Simulation summary

| formula | symmetry | case | functional | result | lab value |
|---|---|---|---|---|---|
| InGa₃As₂Sb₂ | Amm2, No. 38 | +4.5% biaxial strain in the (010) plane, other dimensions held | GGA-PBE | energy relative to the unstrained structure 36.24 meV/atom; ⟨σ∥⟩ (tension positive) 4.176 GPa | - |
| Li2PNO2 | Cmc21 | +3% biaxial strain in the (010) plane | HSE06@PBE | calculated band gap Eg 7.07 eV | - |
| LaTi₂SbO₆ | Cm, No. 8 | at 16 GPa | SCAN | density of states within about 0.2 eV of the Fermi energy 0.131 states/eV per atom | - |
| Al₄Te₂SeS | P3m1, No. 156 | -1.5% biaxial strain in the (0001) plane | r2SCAN+D4 | V/N 26.8 Å³/atom | - |
| cubic HfO2 | Fm-3m | - | r²SCAN | static dielectric constant ε0 34.8 | static permittivity 22 (single crystal, 298 K, stabilized with 15% yttria) |
| NbGe₂Sb | R3m, No. 160 | - | GGA-PBEsol | ΔHf 0.06 eV atom⁻¹ | - |
| PbTiO₂Se | P4/mmm, No. 123 | - | SevenNet-0 (machine-learned potential) | compression modulus 117 GPa | - |
| NbMoCN | R3m, No. 160 | -1% biaxial strain in the (0001) plane | r²SCAN | density of states within about 0.2 eV of the Fermi energy 0.354 states/eV per atom; avg. Fermi velocity vF 5.622 10⁵ m/s | - |
| Pt2Ni2GeSi3 | Pm | - | PET-OMat-S (machine-learned potential) | ΔHf -0.50 eV atom⁻¹ | - |
| SnGeSi₁₀ | Cm, No. 8 | -3% biaxial strain in the (100) plane | GGA-PBE | calculated band gap Eg 0.25 eV | - |
| Mg₂AsF | R3m, No. 160 | - | GGA-PBE | lowest optical-branch frequency at the BZ center (negative for an imaginary mode) -144.7 cm⁻¹ | - |
| InGa₃Al₂N₆ | P-4m2, No. 115 | -0.75% biaxial strain in the (110) plane | HSE06@PBE | calculated band gap Eg 2.51 eV | - |